{"compound": "non-crystalline InGaZnO₄ formed by cooling at 3 kelvin per picosecond", "system": "O atom (bonded to 3 In and 1 Zn; 2.95 Å from the defect) at interstitial H (charge -1; as a hydroxyl; nearest metals Zn at 2.5 Å, Ga at 2.7 Å, Ga at 2.8 Å, Zn at 2.8 Å and In at 2.9 Å)", "method": "LAK on r²SCAN geometries", "remark": "such values missed their lab check; a learned potential made the glass; metals trap two of the electrons, and in HSE06 such forms are almost never as stable as charge +1; the sign means little, as η is near 1", "¹⁷O quadrupolar coupling constant C_Q [MHz]": 1.29}
{"compound": "erbium substituting for aluminum at the 180-degree domain wall on (101̄0) in wurtzite AlN", "system": "zigzag inversion domain wall IDB*, defect charge 0, one defect in every 93 Å² of wall plane", "method": "HSE06 on r²SCAN+rVV10 geometries", "remark": "not checked against measurements", "domain-wall binding energy of the defect (positive = bound) [eV]": 0.045, "energy difference between the two domains (absolute value) [eV]": 0.000}
{"compound": "(Zn, Si)-codoped w-Al₀.₇₅Sc₀.₂₅N with Zn on 8.33% and Si on 8.33% of cation sites", "system": "stress-free, Al₂₈Sc₁₂Si₄Zn₄N₄₈ SQS supercell, one configuration, monodomain", "method": "r²SCAN+rVV10", "remark": "not checked against measurements", "piezoelectric stress coefficient e33 [C/m²]": 2.13, "piezoelectric stress coefficient e31 [C/m²]": -0.68, "piezoelectric stress coefficient e15 [C/m²]": -0.30, "e31,f [C/m²]": -1.74}
{"compound": "gaseous RhCl2⁺", "system": "quintet, cation of: rhodium dichloride", "method": "PBE0-D3(BJ)//ωB97X-D3(BJ)", "remark": "the singlet is spin-contaminated, so the true gap may differ much; a ground state's spin is unsure", "quintet-to-singlet electronic energy change [eV]": 0.35}
{"compound": "gaseous SiCl3(NiPr2)⁻", "system": "doublet, anion of: trichloro(diisopropylamino)silane", "method": "ωB97X-D3(BJ)", "highest Hirshfeld atomic spin density on any Cl atom": 0.20, "Hirshfeld spin population on the diisopropylamido ligand": 0.07}
{"compound": "clean W(110) surface", "system": "reaction HfCl4 → HfCl4* (between the inhibitors) at a full inhibitor layer of diethyl disulfide (bound by Et2S2 → 2 C2H5S*; 2.7 per nm²), less one molecule per cell,, 10 Pa gas pressure, 1.48 nm² cell", "method": "transition-state theory on r²SCAN+rVV10", "remark": "not checked against measurements; from a constrained structure, not a true saddle; the inhibitors move aside, over an unknown barrier; the top may be a constrained point on the way into the layer; with estimated vibrations", "log₁₀ of the net reaction rate per surface site (s⁻¹) at 150 °C, side reactions ignored": 4.1, "log₁₀ of the net reaction rate per surface site (s⁻¹) at 250 °C, side reactions ignored": 4.0, "log₁₀ of the net reaction rate per surface site (s⁻¹) at 350 °C, side reactions ignored": 3.6}
{"compound": "decomposition of adsorbed SiI₃OC(CH₃)(CHC(CH₃)(O)) to adsorbed SiI₂OC(CH₃)(CHC(CH₃)(O)) and an adsorbed iodine atom on the silicon-terminated (011) surface of IrSi (indexed with b < a < c)", "method": "optB88-vdW//rev-vdW-DF2", "remark": "the same calculation in rev-vdW-DF2 missed its lab check; the barrier may be too low, as DFT didn't follow the whole path", "transition-state energy relative to the gas-phase reactant [eV]": -2.34}
{"compound": "adlayer of C₂H₅ on the Al-terminated (110) surface of Al₃Ti", "system": "slab cell with a surface area of 1.4 nm²", "method": "optB88-vdW//rev-vdW-DF2", "remark": "not checked against measurements; the surface itself rearranges; at best metastable in rev-vdW-DF2; may be far too high, as forms that rebuild the surface were set aside", "mean reaction energy per adsorbate for forming the adlayer from CH₄(g) and H₂(g), at 7.1 nm⁻² [eV]": 1.30, "mean reaction energy per adsorbate for forming the adlayer from CH₄(g) and H₂(g), at 10.0 nm⁻² [eV]": 2.04}
{"compound": "antipolar Pbca-Hf₀.₅Zr₀.₅O₂ with 6.25% of the host cations replaced by lanthanum and 6.25% by tantalum", "system": "σ = 0, single SQS configuration, Hf₁₄Zr₁₄La₂Ta₂O₆₄", "method": "r²SCAN+rVV10", "cell volume normalised by the number of cation sites [Å³]": 33.84}
{"compound": "rhodium aluminide (RhAl)", "space_group": "No. 221", "system": "(211) facet", "method": "rev-vdW-DF2", "remark": "not checked against measurements", "γ_surf [J m⁻²]": 2.26}
{"compound": "wurtzite GaN with Si on 18.8% of the cation sites and compensating vacancies on 6.25% of the cation sites", "system": "stress-free, one quasi-random Ga36Si9N48 cell", "method": "DFT-PBEsol", "remark": "the same calculation in r2SCAN+rVV10 missed its lab check", "ion-clamped dielectric constant perpendicular to c": 5.47, "ion-clamped dielectric constant parallel to c": 5.63}
{"compound": "YAlO₃ perovskite", "system": "orthorhombic Pnma, zero stress", "method": "HSE06 on r²SCAN+rVV10 geometries", "remark": "not checked against measurements", "calculated band-gap energy [eV]": 7.38}
{"compound": "Mo-terminated A15 Mo3Al(110) with a flat, clean surface", "system": "cut with its top layer 0.87 Å above the next (Mo) layer, termination variant 1, primitive surface cell", "method": "DFT (r2SCAN)", "remark": "not checked against measurements", "interband share of electron reflection": 0.41}
{"compound": "unsupported (100) nanosheet of 8 cation layers taken from cubic rock-salt AlN (Fm-3m)", "system": "zero adsorbate coverage", "method": "r²SCAN+rVV10", "remark": "this method missed its lab check", "cation interlayer relaxation Δd_1,2 vs. bulk (counted from the surface inward, top and bottom averaged) [%]": -1.7, "cation interlayer relaxation Δd_2,3 vs. bulk (counted from the surface inward, top and bottom averaged) [%]": 0.4, "cation interlayer relaxation Δd_3,4 vs. bulk (counted from the surface inward, top and bottom averaged) [%]": -0.1, "cation interlayer relaxation Δd_4,5 vs. bulk (counted from the surface inward, top and bottom averaged) [%]": 0.0}
{"compound": "Si vacancy near the interface of coherently strained Si₀.₇₅Ge₀.₂₅ on a Si(001) substrate", "system": "z = 7.6 Å into Si₀.₇₅Ge₀.₂₅, with z = 0 at interface 1, site surrounded by 1 Ge and 3 Si nearest neighbours", "method": "hybrid DFT (HSE06)", "remark": "one site in one model; one charge is only metastable; this method missed its lab check", "thermodynamic charge-state transition energy (+2/+1) from the valence band top of Si₀.₇₅Ge₀.₂₅ [eV]": -0.19, "E_C − E_t (+2/+1, Si₀.₇₅Ge₀.₂₅) [eV]": 1.10, "+2/+1 CTL with respect to the VBM of Si [eV]": 0.07, "(+2/+1) charge transition level below the CBM of Si [eV]": 1.06, "thermodynamic charge-state transition energy (+1/0) from the valence band top of Si₀.₇₅Ge₀.₂₅ [eV]": -0.13, "E_C − E_t (+1/0, Si₀.₇₅Ge₀.₂₅) [eV]": 1.05}
{"compound": "bulk InF3", "space_group": "R-3c", "system": "etch reaction InF3(s) + 2 HCOOH(g) → InF(HCOO)2(g) + 2 HF(g)", "method": "r²SCAN+rVV10", "overall reaction energy per atom removed [eV]": 2.54}